Task: estimate the HSE06 hybrid DFT result for AuAlSe2 (space group I-42d).
Answer: calculated density 6.550 g cm⁻³, mean distance to the closest neighbouring atom 2.457 angstrom, unit-cell parameter a 5.887 angstrom, c 11.17 angstrom and average distance d_avg from Au to the 4 nearest atoms 2.619 angstrom

Q: What does HSE06 hybrid DFT give for SnSi3O8 (space group P3, No. 143)?
A: The calculated density is 2.592 g cm⁻³, the mean distance to the closest neighbouring atom is 1.633 angstrom, the unit-cell parameter a is 5.221 angstrom, the c is 8.981 angstrom, the average distance d_avg from Si to the 4 nearest atoms is 1.610 angstrom and the average distance d_avg from Sn to the 4 nearest atoms is 1.915 angstrom.

Q: What does r2SCAN meta-GGA give for LaNa2SbTeS3 (space group Pm, No. 6)?
A: The calculated density is 4.160 g cm⁻³, the mean distance to the closest neighbouring atom is 2.819 angstrom, the unit-cell parameter a is 7.322 angstrom, the b-axis length is 4.198 angstrom, the c is 7.393 angstrom and the lattice angle β of the conventional cell is 111.3 °.

Task: estimate the HSE06 hybrid DFT result for CdCaCu4Si2Te8 (space group Amm2, No. 38).
Answer: calculated density 5.287 g cm⁻³, mean distance to the closest neighbouring atom 2.601 angstrom, unit-cell parameter a 8.986 angstrom, b-axis length 8.939 angstrom, c 11.60 angstrom and average distance d_avg from Ca to the 4 nearest atoms 3.024 angstrom

Q: What does r2SCAN meta-GGA give for La2SeS (space group P4/mmm, No. 123)?
A: The calculated density is 5.971 g cm⁻³, the mean distance to the closest neighbouring atom is 3.001 angstrom, the average distance d_avg from S to the 6 nearest atoms is 3.001 angstrom and the average distance d_avg from Se to the 6 nearest atoms is 3.001 angstrom.

Task: estimate the r2SCAN meta-GGA result for Mg2Cd2Te3S (space group Cm).
Answer: calculated density 4.532 g cm⁻³, mean distance to the closest neighbouring atom 2.645 angstrom, unit-cell parameter a 14.80 angstrom, b-axis length 4.493 angstrom, c 7.710 angstrom and lattice angle β of the conventional cell 100.4 °

Task: estimate the HSE06 hybrid DFT result for Cs2RuF2I2Br2 (space group Fmmm).
Answer: calculated density 4.056 g cm⁻³, mean distance to the closest neighbouring atom 2.631 angstrom, unit-cell parameter a 10.69 angstrom, b-axis length 10.64 angstrom, c 11.79 angstrom and mean shortest distance from Br to any other atom 2.513 angstrom

Task: estimate the HSE06 hybrid DFT result for ScLa3As4Te4 (space group Pm, No. 6).
Answer: calculated density 6.576 g cm⁻³, mean distance to the closest neighbouring atom 2.923 angstrom, unit-cell parameter a 7.716 angstrom, b-axis length 4.103 angstrom, c 10.14 angstrom and lattice angle β of the conventional cell 90.64 °

Task: estimate the r2SCAN meta-GGA result for the La-Pt-Mg compound La2Pt2Mg (space group P4/mbm, No. 127).
Answer: calculated density 9.286 g cm⁻³, mean distance to the closest neighbouring atom 2.979 angstrom, unit-cell parameter a 7.842 angstrom, c 4.026 angstrom and average distance d_avg from Mg to the 4 nearest atoms 3.045 angstrom

Q: What does GGA-PBEsol give for NaCuZnSnS4 (space group I-4)?
A: The calculated density is 3.808 g cm⁻³, the mean distance to the closest neighbouring atom is 2.358 angstrom, the unit-cell parameter a is 5.490 angstrom, the c is 11.54 angstrom, the average distance d_avg from Na to the 4 nearest atoms is 2.621 angstrom and the average distance d_avg from Cu to the 4 nearest atoms is 2.290 angstrom.

Q: What does r2SCAN meta-GGA give for the Zr-Sn compound Zr3Sn (space group Pmmn, No. 59)?
A: The calculated density is 7.263 g cm⁻³, the mean distance to the closest neighbouring atom is 3.052 angstrom, the unit-cell parameter a is 5.141 angstrom, the b-axis length is 6.108 angstrom, the c is 5.715 angstrom and the average distance d_avg from Zr to the 12 nearest atoms is 3.175 angstrom.

Task: estimate the r2SCAN meta-GGA result for Ge6Si5C (space group Cm, No. 8).
Answer: calculated density 4.142 g cm⁻³, mean distance to the closest neighbouring atom 2.257 angstrom, unit-cell parameter a 14.17 angstrom, b-axis length 3.797 angstrom, c 9.126 angstrom and lattice angle β of the conventional cell 106.1 °

Q: What does GGA-PBEsol give for Li4Pb2SnGeS4Se4 (space group P2)?
A: The calculated density is 4.987 g cm⁻³, the mean distance to the closest neighbouring atom is 2.469 angstrom, the unit-cell parameter a is 6.751 angstrom, the b-axis length is 6.762 angstrom, the c is 7.861 angstrom and the lattice angle β of the conventional cell is 90.08 °.

Task: estimate the r2SCAN meta-GGA result for Ta3V2Ni (space group Cmmm).
Answer: calculated density 12.81 g cm⁻³, mean distance to the closest neighbouring atom 2.650 angstrom, unit-cell parameter a 4.505 angstrom, b-axis length 12.82 angstrom, c 3.155 angstrom and average distance d_avg from V to the 8 nearest atoms 2.702 angstrom

Q: What does GGA-PBEsol give for the Cu-Al-Zn-Ga compound Cu10AlZn3Ga2 (space group Amm2, No. 38)?
A: The calculated density is 8.439 g cm⁻³, the mean distance to the closest neighbouring atom is 2.535 angstrom, the unit-cell parameter a is 5.396 angstrom, the b-axis length is 5.394 angstrom, the c is 13.49 angstrom and the average distance d_avg from Zn to the 12 nearest atoms is 2.603 angstrom.

Task: estimate the GGA-PBEsol result for RaNaAgSiS4 (space group C2).
Answer: calculated density 4.493 g cm⁻³, mean distance to the closest neighbouring atom 2.411 angstrom, average distance d_avg from Ag to the 2 nearest atoms 2.540 angstrom and average distance d_avg from Na to the 2 nearest atoms 2.752 angstrom

Task: estimate the r2SCAN meta-GGA result for Mo2WNi3P3 (space group Amm2).
Answer: calculated density 9.802 g cm⁻³, mean distance to the closest neighbouring atom 2.291 angstrom, unit-cell parameter a 3.744 angstrom, b-axis length 10.02 angstrom, c 5.822 angstrom and average distance d_avg from W to the 15 nearest atoms 2.758 angstrom

Q: What does HSE06 hybrid DFT give for In2SrBa2As2P2 (space group Cm, No. 8)?
A: The calculated density is 5.071 g cm⁻³, the mean distance to the closest neighbouring atom is 2.801 angstrom, the unit-cell parameter a is 16.60 angstrom, the b-axis length is 4.291 angstrom, the c is 7.830 angstrom and the lattice angle β of the conventional cell is 109.3 °.

Task: estimate the r2SCAN meta-GGA result for Al4CdAs2P2S (space group Pm, No. 6).
Answer: calculated density 3.468 g cm⁻³, mean distance to the closest neighbouring atom 2.389 angstrom, unit-cell parameter a 6.861 angstrom, b-axis length 3.963 angstrom, c 16.51 angstrom and lattice angle β of the conventional cell 97.96 °

Task: estimate the r2SCAN meta-GGA result for Ba2Sb2AsP3 (space group P1, No. 1).
Answer: calculated density 4.971 g cm⁻³, mean distance to the closest neighbouring atom 2.589 angstrom, unit-cell parameter a 6.211 angstrom, b-axis length 6.428 angstrom, c 6.441 angstrom and average distance d_avg from As to the 2 nearest atoms 2.494 angstrom

Task: estimate the GGA-PBEsol result for the Cr-W-Pt compound Cr2WPt (space group Ama2, No. 40).
Answer: calculated density 14.89 g cm⁻³, mean distance to the closest neighbouring atom 2.428 angstrom, unit-cell parameter a 4.716 angstrom, b-axis length 6.780 angstrom, c 6.740 angstrom and average distance d_avg from Cr to the 14 nearest atoms 2.763 angstrom

Q: What does r2SCAN meta-GGA give for In6GaAsP2Sb4 (space group Cm)?
A: The calculated density is 5.405 g cm⁻³, the mean distance to the closest neighbouring atom is 2.632 angstrom, the unit-cell parameter a is 19.23 angstrom, the b-axis length is 4.416 angstrom, the c is 10.77 angstrom and the lattice angle β of the conventional cell is 111.8 °.

Q: What does r2SCAN meta-GGA give for Au4InSb (gold indium antimonide) (space group F-43m, No. 216)?
A: The calculated density is 13.76 g cm⁻³, the mean distance to the closest neighbouring atom is 2.956 angstrom, the unit-cell parameter a is 7.909 angstrom and the average distance d_avg from Au to the 6 nearest atoms is 2.796 angstrom.

Q: What does HSE06 hybrid DFT give for In2Sc2KCs3O8 (space group C2/m, No. 12)?
A: The calculated density is 5.721 g cm⁻³, the mean distance to the closest neighbouring atom is 2.382 angstrom, the unit-cell parameter a is 11.62 angstrom, the b-axis length is 6.680 angstrom, the c is 7.649 angstrom and the lattice angle β of the conventional cell is 120.1 °.